Computed values

r²SCAN+rVV10 run on polar orthorhombic HfO2 (space group Pca2_1) with 3.12% of the cations replaced by Sc and 3.12% by P, σ = 0, one Hf30ScPO64 SQS supercell, coherent polarization reversal with polar/spacer layer exchange (remark: not checked against measurements) finished: energy of the switched state relative to the initial state, with the dopant sites unchanged = -1.7 meV per formula unit, spontaneous polarization Ps (half the switched charge along c) = 48.6 μC/cm²
HSE06 on r²SCAN+rVV10 geometries run on single HfS2 sheet placed on a single polar sheet of CuBiP2S6, (√3×√3)R30° on (1×1), polar layer strained to fit, with HfS2 on its Cu-bearing face and its dipole pointing toward that face (remark: not checked against measurements) finished: calculated band gap = 1.48 eV
PBEsol run on perovskite CaTiO3 with 4 Ca replaced by Na and 4 Ti by Nb in a supercell of 8 formula units, SG P1, 1 SQS cell, unstressed, pc axes a ≤ b ≤ c (remark: the same calculation in r2SCAN+rVV10 missed its lab check; the perovskite cell's tilts and polarity may come from its cation order; the cell is polar, so this may be a frozen ferroelectric's response) finished: frequency of the a-polarised soft phonon = 70 cm^-1, frequency of the b-polarised soft phonon = 66 cm^-1, ω_soft (E ∥ c) = 79 cm^-1, soft-mode share of the a-axis lattice permittivity = 0.15, soft-mode fraction of the ionic dielectric constant along b = 0.28, soft-mode fraction of the ionic dielectric tensor component ε_ion,cc = 0.39
ωB97X-D3(BJ) run on gaseous NbBrF4 finished: permanent electric dipole moment (μ) = 1.09 D
HSE06-D3(BJ)//r²SCAN+rVV10 run on (101)-oriented alpha-cristobalite SiO2 with a silanol number of 4.9 OH/nm2 (all single silanols), reaction La-O-H* + SiH3(NiPr2) → La-O-SiH3* + HNiPr2 (next cycle's ligand exchange; following O-H* + LaCp3 → O-La(C5H5)2* + CpH and then O-La(C5H5)2* + H2O → O-La(C5H5)(OH)* + CpH and then O-La(C5H5)(OH)* + H2O → O-La(OH)2* + CpH; the grafted La is bonded to two O and two OH of the surface), periodic cell with a 1.63 nm² cross section (remark: the reference surface relaxed to a lower form; the starting fragment isn't quite the equation's) finished: calculated band gap of the thin slab before the reaction step (surface states included) = 6.85 eV, ε_HOMO of the starting slab relative to the vacuum level = -8.06 eV, slab LUMO energy relative to vacuum before the reaction step = -1.21 eV, calculated E_LUMO − E_HOMO of the thin slab after the step (surface states counted, any volatile product removed) = 6.95 eV, highest occupied level of the slab relative to the vacuum level after the reaction and removal of any gaseous product = -8.25 eV, lowest unoccupied energy level of the product slab with respect to vacuum, without any gaseous by-product = -1.30 eV
HSE06-D3//r²SCAN+rVV10 run on SiMe3Cl adsorbed on Ge(100)-(2×1), with one SH and one H on each dimer, and every SH on the same side of the row, coverage 0.78 per nm², intact (remark: not checked against measurements) finished: E_slab+ads − E_slab − E_ads,free = -0.48 eV
rev-vdW-DF2 run on the reaction CH3CH(CH3)OH* → CH3CH(CH3)O* + H* on Mo(110) precovered with 4.5 N(CH3)2 per nm², 1.12 nm² cell (remark: this method missed its lab check on clean surfaces' barriers; the layer rearranges into a higher form than its reference, and a lower one may exist; any barrier to entering the layer is left out) finished: transition-state energy referenced to the vapor-phase reactant = 0.09 eV
HSE06 run on zinc-blende SiGe in F-43m, Ir on Si's site, an ordered alloy, charge 0, spin 1/2, about C3v symmetry, nucleus: Ir with 4 Ge at 2.38 to 2.39 Å, part of the defect and with the most spin (remark: transition-metal guests' couplings missed their lab check; the orbital term is left out, and may be large; the isotropic part lacks core polarization; in a test radical the isotropic part was over 25% off the all-electron value) finished: anisotropic ¹⁹³Ir hyperfine constant b (A∥ = a + 2b) = 25.0 MHz
r2SCAN run on O at an interstitial site in amorphous In-Ga oxide (In:Ga = 2:1 at. ratio) (remark: a learned potential made the glass; not checked against measurements; it may sooner change its charge at most sites; a lower hop is often missed) finished: standard deviation over sites of the lowest single-hop barrier (charge 0, the O-O bond passes to another pair of O) = 0.27 eV
RPBE at r²SCAN's lattice run on wurtzite ZnO in P63mc, #186, point defect P_O, charge 0, Cs symmetry, local vibrational mode: the highest of 3, in a phonon gap (remark: its lab check passed, but had no case like this; may depend on the cell's size and k-points) finished: harmonic wavenumber ν̃ = 355 cm^-1
TASK run on oxygen vacancy near the HfO2/GaAs(110) interface, depth 4.2 Å into a-HfO2 above interface 1, the upper GaAs(110) face, bonded to 4 Hf (remark: one site in one model; the glass itself may hold the carrier; the defect moves or rebonds away from this site; includes a wider rearrangement of the stack; a lower structure may be missing; the same calculation in HSE06 missed its lab check) finished: +2/0 trap level above the GaAs valence band edge = 1.45 eV
r²SCAN+rVV10 run on a 3-atom Nb cluster on bare GaAs(110), unreacted with the surface (remark: this method missed its lab check; an atom lies within the surface; the two forms lie at unlike depths, so it's no preference of shape; the heaped form may be barely stable, or a saddle; the flat form isn't level) finished: heaped or upright form energy, taken relative to the flat-lying form = 2.39 eV
PBEsol on HSE06 geometries run on alpha-Al2O3, Zn_Al–Si_Al, charge -1, spin 1/2, about C1 symmetry, nucleus: Si with 3 O at 1.68 to 1.74 Å, part of the defect and with the most spin (remark: this charge is never the stable one) finished: atomic spin population (Voronoi partitioning) = 0.451 electrons
PBEsol ΔSCF on HSE06 geometries run on Al2O3 on the As-terminated GaAs(001) surface, As atom (bonded to 1 Al at 2.41 Å, 2 Ga at 2.51 to 2.52 Å and 1 As at 2.51 Å; 2.5 Å from the defect's centre; 1.1 Å into the GaAs from the interface) at an As dangling bond (backed by two Ga) (charge +1; 0.8 Å into the GaAs from the interface) in a stack (remark: atoms' shifts narrowly missed their lab check; one small model of the interface) finished: change in the same atom's As 3d binding energy on introducing the defect = 1.24 eV, As 3d initial-state shift referenced to the same atom without the defect = 1.31 eV, final-state (screening) contribution to the As 3d binding energy shift relative to the same atom in the defect-free structure = -0.07 eV
LDA run on cation–anion codoped Pca2₁ HfO2 (Al on 3.12% of cation sites, H on 1.56% of anion sites), zero stress, single Hf31AlO63H SQS, single domain, axis 1 ∥ long axis, axis 3 ∥ P (fluorite reference) (remark: not checked against measurements) finished: e33 = -1.59 C/m², e31 = -1.34 C/m², e32 = -1.40 C/m², e15 = -0.18 C/m², e24 = 0.71 C/m²
CCSD(T)//ωB97X-D3(BJ) run on homogeneous gas reaction in which RhCl(PF3) oxidatively adds HBr to afford RhHBrCl(PF3) (remark: the same calculation in ωB97M-V missed its lab check on activation energies; a large T1 diagnostic; its basis overbinds saddles with such heavy atoms, so the barrier is probably too low) finished: ΔH‡(298 K) relative to separated reactants on the triplet surface = -5.5 kJ mol⁻¹